At the SevenNet-l3i5 (machine-learned potential) level, Ge7Sn [R3] shows an E_f of 0.10 eV/atom.
According to PBEsol, GaAl2As3 [P3m1] has an E_f of -0.39 eV/atom.
According to PBE, BeSc2P2S [P-6m2] has an E_f of -0.93 eV/atom.
At the PBE level, cubic strontium nickel tungstate (remark: doubtful: it includes the strain energy of another functional's geometry) shows an E_f of -2.36 eV/atom.
At the LDA level, In2AlAs3 [P3m1] shows an E_f of -0.27 eV/atom.
At the LDA level, Zr2FeSe2S2 [Cm] (remark: doubtful: it includes the strain energy of another functional's geometry) shows an E_f of -1.31 eV/atom.
According to PBEsol, HfSnO4 [P2_1/c] has an E_f of -2.67 eV/atom.
At the MACE-MPA-0 (machine-learned potential) level, VPtSi [F-43m] shows an E_f of -0.46 eV/atom.
At the PBE level, ZrNb2TiSi4 [Pmm2] shows an E_f of -0.45 eV/atom.
At the LDA level, TaSnW2S8 [Pmm2] (remark: doubtful: it includes the strain energy of another functional's geometry) shows an E_f of -0.75 eV/atom.
At the MACE-MPA-0 (machine-learned potential) level, WPBr [P-6m2] (remark: doubtful: it includes the strain energy of another functional's geometry) shows an E_f of 0.11 eV/atom.
At the optB86b-vdW level, TaVP2 [C2] (remark: doubtful: it includes the strain energy of another functional's geometry) shows an E_f of -0.88 eV/atom.